Computed values

1. BaO6PbZr2 (I-42m): revTPSS calculated electronic band gap 3.3 eV
2. ordered SnS1.5Se0.5, nanosheet, uniaxial Δa/a0 = +3%, with a the shortest lattice vector: LDA calculated electronic band gap 0.9 eV
3. O6TeW (P4/mmm), at 15 gigapascals: r2SCAN calculated electronic band gap 1.0 eV
4. CdCo2O3 (I-4m2): PBE (remark: not the ground state) calculated electronic band gap 0.0 eV